Computed values

Within r2SCAN, the (12-30) face of ζ-Cu10Sb3 is found to have a specific surface energy of 0.67 J m⁻².

The (211) surface of HgInGaS4 [I-4] was studied in r2SCAN (remark: perhaps lowered by a distortion), where its specific surface energy equals 0.44 J m⁻².